Simulation summary

r²SCAN predicts that BaCaAu2AsP [C2/m] has a formation enthalpy of -1.04 eV atom⁻¹.

optB88-vdW predicts that In3GaSe2S2 [Cm] (remark: doubtful: it includes the strain energy of another functional's geometry) has a formation enthalpy of -0.55 eV atom⁻¹.

LDA predicts that Hf3ZrO [Pm-3m] has a formation enthalpy of -1.25 eV atom⁻¹.

PBEsol predicts that NaC2S2 [C2/m] has a formation enthalpy of -0.06 eV atom⁻¹.